Calculated properties

Task: estimate the LAK on r2SCAN geometries result for an In atom (bonded to 5 O and 1 H; to 5 O without the defect; 2.04 Å from the defect) at an O vacancy holding one H (charge -1; as H on metal; the missing O was bonded to 4 In; nearest metals In at 1.7 Å, In at 2.4 Å, In at 2.5 Å, In at 2.5 Å and Zn at 2.8 Å) in amorphous oxide of In and Zn in the atomic ratio 2:1 (remark: such values missed their lab check, which had only other elements; a learned potential made the glass; it may ionize in a larger cell; metals trap two of the electrons, and in HSE06 such forms are almost never as stable as charge +1; includes a lasting rearrangement of the glass).
Answer: QCC C_Q for In-115 304 MHz

Q: What does DFT-r2SCAN give for an In atom (bonded to 5 O; 2.94 Å from the defect) at interstitial H (charge -1; as a hydroxyl; nearest metals Zn at 2.5 Å, In at 2.7 Å, In at 2.9 Å, In at 2.9 Å and In at 3.1 Å) in amorphous oxide of In and Zn in the atomic ratio 5:1 (remark: such values missed their lab check, which had only other elements; a learned potential made the glass; it may ionize in a larger cell; metals trap two of the electrons, and in HSE06 such forms are almost never as stable as charge +1; includes a lasting rearrangement of the glass)?
A: The QCC C_Q for In-115 is -215 MHz and the asymmetry parameter η of the electric field gradient tensor is 0.09.

Task: estimate the LAK on r2SCAN geometries result for an In atom (neighbours O at 2.04, 2.13, 2.24, 2.27 and 2.30 Å; H at 1.84 Å; nearest metal In at 3.18 Å; 1.84 Å from the defect) at interstitial H (charge -1; as H on metal; nearest metals In at 1.8 Å, In at 2.0 Å, Ga at 2.7 Å, In at 3.5 Å and In at 3.6 Å) in amorphous oxide of In and Ga in the atomic ratio 2:1 (remark: such values missed their lab check, which had only other elements; a learned potential made the glass; usually not the lowest form at this charge; includes a lasting rearrangement of the glass).
Answer: QCC C_Q for In-115 -263 MHz and asymmetry parameter η of the electric field gradient tensor 0.78

Q: What does LAK on r2SCAN geometries give for an In atom (bonded to 6 O; 3.89 Å from the defect) at interstitial H (charge -1; as H on metal; nearest metals In at 2.1 Å, In at 2.2 Å, In at 2.4 Å, In at 2.5 Å and In at 3.2 Å) in amorphous In2O3 (remark: such values missed their lab check, which had only other elements; a learned potential made the glass; usually not the lowest form at this charge; includes a lasting rearrangement of the glass)?
A: The QCC C_Q for In-115 is -108 MHz.

Task: estimate the LAK on r2SCAN geometries result for an In atom (bonded to 5 O at 2.07 to 2.20 Å) in amorphous In-Zn oxide (In:Zn = 1:1) (defect-free, quenched sample 5) (remark: such values missed their lab check, which had only other elements; a learned potential made the glass).
Answer: QCC C_Q for In-115 -80 MHz

Q: What does r2SCAN with semicore states give for an In atom (bonded to 6 O at 2.09 to 2.35 Å) in amorphous phase of In-Ga-Zn-O with 10:1:1 cation stoichiometry (defect-free, melt-quenched sample 6) (remark: such values missed their lab check, which had only other elements; a learned potential made the glass)?
A: The QCC C_Q for In-115 is -180 MHz.

Q: What does HSE06 on r2SCAN geometries give for an In atom (bonded to 6 O; 3.76 Å from the defect) (the higher in coupling of 2 such) at an O vacancy holding two H (charge 0; as two H on metals; the missing O was bonded to 4 In; nearest metals In at 2.1 Å, In at 2.2 Å, In at 2.4 Å, In at 2.6 Å and In at 3.8 Å) in amorphous phase of In-Ga-Zn-O with 3:1:1 cation stoichiometry (remark: such values missed their lab check, which had only other elements; a learned potential made the glass; the structure isn't a minimum in HSE06)?
A: The QCC C_Q for In-115 is 232 MHz.

Task: estimate the DFT-r2SCAN result for an In atom (bonded to 5 O and 1 H; to 5 O without the defect; 2.15 Å from the defect) at an O vacancy with one H 3.5 Å away (charge -1; as H on metal; the missing O was bonded to 1 In, 1 Ga and 1 Zn; the metals nearest to the vacant site are Zn at 1.7 Å, In at 1.9 Å, In at 2.4 Å, Zn at 3.3 Å and In at 3.4 Å) in amorphous In-Ga-Zn oxide (In:Ga:Zn = 2:1:2) (remark: such values missed their lab check, which had only other elements; a learned potential made the glass; it may ionize in a larger cell; metals trap two of the electrons, and in HSE06 such forms are almost never as stable as charge +1).
Answer: QCC C_Q for In-115 -230 MHz and asymmetry parameter η of the electric field gradient tensor 0.38

Task: estimate the LAK on r2SCAN geometries result for an In atom (bonded to 5 O; to 6 O without the defect; 3.50 Å from the defect) at interstitial H (charge -1; as H on metal; nearest metals In at 1.8 Å, In at 1.9 Å, In at 2.8 Å, Ga at 3.1 Å and In at 3.5 Å) in amorphous phase of In-Ga-Zn-O with 5:1:6 cation stoichiometry (remark: such values missed their lab check, which had only other elements; a learned potential made the glass; usually not the lowest form at this charge; includes a lasting rearrangement of the glass).
Answer: QCC C_Q for In-115 192 MHz

Q: What does DFT-r2SCAN give for an In atom (bonded to 5 O; 3.72 Å from the defect) at an O vacancy (charge 0; the missing O was bonded to 1 In, 1 Ga and 1 Zn; nearest metals Zn at 1.5 Å, In at 1.6 Å, Ga at 2.6 Å, Ga at 3.3 Å and In at 3.7 Å) in amorphous InGaZnO4 quenched at 3 K/ps (remark: such values missed their lab check, which had only other elements; a learned potential made the glass)?
A: The QCC C_Q for In-115 is 97 MHz and the asymmetry parameter η of the electric field gradient tensor is 0.65.

Task: estimate the LAK on r2SCAN geometries result for an In atom (bonded to 6 O at 2.07 to 2.33 Å) in amorphous oxide of In and Zn in the atomic ratio 1:2 (defect-free, melt-quenched sample 3) (remark: such values missed their lab check, which had only other elements; a learned potential made the glass).
Answer: QCC C_Q for In-115 214 MHz

Task: estimate the r2SCAN with semicore states result for an In atom (bonded to 6 O at 2.11 to 2.40 Å) in amorphous phase of In-Ga-Zn-O with 2:3:1 cation stoichiometry (defect-free, melt-quenched sample 8) (remark: such values missed their lab check, which had only other elements; a learned potential made the glass).
Answer: QCC C_Q for In-115 266 MHz

Q: What does LAK on r2SCAN geometries give for an In atom (bonded to 5 O and 1 H; to 6 O without the defect; 2.28 Å from the defect) at an O vacancy holding two H (charge +2; as one H on metal and a hydroxyl; the missing O was bonded to 4 In; nearest metals In at 2.1 Å, In at 2.3 Å, In at 2.3 Å, In at 2.6 Å and Ga at 3.5 Å) in amorphous phase of In-Ga-Zn-O with 3:1:2 cation stoichiometry (remark: such values missed their lab check, which had only other elements; a learned potential made the glass)?
A: The QCC C_Q for In-115 is -147 MHz.

Task: estimate the DFT-r2SCAN result for an In atom (bonded to 6 O; 3.69 Å from the defect) at an O vacancy holding one H (charge -1; as H on metal; the missing O was bonded to 2 In and 1 Ga; nearest metals Ga at 2.0 Å, In at 2.4 Å, In at 2.4 Å, Zn at 3.1 Å and Ga at 3.1 Å) in amorphous phase of In-Ga-Zn-O with 2:1:3 cation stoichiometry (remark: such values missed their lab check, which had only other elements; a learned potential made the glass; it may ionize in a larger cell; metals trap two of the electrons, and in HSE06 such forms are almost never as stable as charge +1; includes a lasting rearrangement of the glass).
Answer: QCC C_Q for In-115 164 MHz and asymmetry parameter η of the electric field gradient tensor 0.60

Q: What does DFT-r2SCAN give for an In atom (bonded to 6 O; 2.71 Å from the defect) at interstitial H (charge -1; as a hydroxyl; nearest metals Ga at 2.5 Å, In at 2.7 Å, Ga at 2.8 Å, Ga at 3.0 Å and In at 3.1 Å) in amorphous oxide of In and Ga in the atomic ratio 1:2 (remark: such values missed their lab check, which had only other elements; a learned potential made the glass; metals trap two of the electrons, and in HSE06 such forms are almost never as stable as charge +1)?
A: The QCC C_Q for In-115 is -112 MHz and the asymmetry parameter η of the electric field gradient tensor is 0.81.

Q: What does HSE06 on r2SCAN geometries give for an In atom (bonded to 5 O; to 6 O without the defect; 2.60 Å from the defect) at an O vacancy (charge +2; the missing O was bonded to 1 In and 2 Ga; nearest metals Ga at 2.6 Å, In at 2.6 Å, Ga at 2.8 Å, Ga at 3.0 Å and Ga at 3.2 Å) in amorphous phase of In-Ga-Zn-O with 1:4:1 cation stoichiometry (remark: such values missed their lab check, which had only other elements; a learned potential made the glass; the sign means little, as η is near 1)?
A: The QCC C_Q for In-115 is 267 MHz.

Q: What does r2SCAN with semicore states give for an In atom (bonded to 6 O at 2.09 to 2.52 Å) in amorphous phase of In-Ga-Zn-O with 1:2:1 cation stoichiometry (defect-free, melt-quenched sample 8) (remark: such values missed their lab check, which had only other elements; a learned potential made the glass)?
A: The QCC C_Q for In-115 is 220 MHz.

Task: estimate the LAK on r2SCAN geometries result for an In atom (bonded to 6 O at 2.13 to 2.46 Å) in amorphous phase of In-Ga-Zn-O with 4:1:1 cation stoichiometry (defect-free, melt-quenched sample 6) (remark: such values missed their lab check, which had only other elements; a learned potential made the glass).
Answer: QCC C_Q for In-115 200 MHz

Q: What does r2SCAN with semicore states give for an In atom (bonded to 6 O at 2.12 to 2.30 Å) in amorphous phase of In-Ga-Zn-O with 3:2:1 cation stoichiometry (defect-free, melt-quenched sample 7) (remark: such values missed their lab check, which had only other elements; a learned potential made the glass)?
A: The QCC C_Q for In-115 is 173 MHz.

Q: What does HSE06 on r2SCAN geometries give for an In atom (bonded to 5 O; 2.70 Å from the defect) at an O vacancy (charge 0; the missing O was bonded to 3 In and 1 Ga; nearest metals In at 1.8 Å, In at 2.0 Å, Ga at 2.1 Å, In at 2.7 Å and Ga at 3.7 Å) in amorphous oxide of In and Ga in the atomic ratio 3:1 (remark: such values missed their lab check, which had only other elements; a learned potential made the glass; it may ionize in a larger cell; the sign means little, as η is near 1)?
A: The QCC C_Q for In-115 is -227 MHz.

Q: What does DFT-r2SCAN give for an In atom (neighbours O at 2.06, 2.09, 2.15 and 2.19 Å; H at 1.84 Å; nearest metal Zn at 3.15 Å; 1.84 Å from the defect) at an O vacancy holding two H (charge 0; as two H on metals; the missing O was bonded to 2 In and 2 Zn; nearest metals In at 2.1 Å, Zn at 2.3 Å, In at 2.4 Å, Zn at 2.6 Å and Zn at 3.7 Å) in amorphous phase of In-Ga-Zn-O with 5:1:3 cation stoichiometry (remark: such values missed their lab check, which had only other elements; a learned potential made the glass)?
A: The QCC C_Q for In-115 is -209 MHz and the asymmetry parameter η of the electric field gradient tensor is 0.60.

Q: What does DFT-r2SCAN give for an In atom (bonded to 5 O; 3.67 Å from the defect) at an O vacancy (charge 0; the missing O was bonded to 2 In and 2 Zn; nearest metals In at 1.2 Å, Zn at 2.0 Å, In at 2.5 Å, Zn at 2.7 Å and Zn at 3.6 Å) in amorphous oxide of In and Zn in the atomic ratio 1:5 (remark: such values missed their lab check, which had only other elements; a learned potential made the glass)?
A: The QCC C_Q for In-115 is 331 MHz and the asymmetry parameter η of the electric field gradient tensor is 0.66.

Task: estimate the HSE06 on r2SCAN geometries result for an In atom (bonded to 6 O; 3.60 Å from the defect) at an O vacancy (charge 0; the missing O was bonded to 1 In and 2 Ga; nearest metals Ga at 1.1 Å, Ga at 1.7 Å, In at 2.6 Å, In at 3.0 Å and Zn at 3.3 Å) in amorphous phase of In-Ga-Zn-O with 2:1:1 cation stoichiometry (remark: such values missed their lab check, which had only other elements; a learned potential made the glass).
Answer: QCC C_Q for In-115 -177 MHz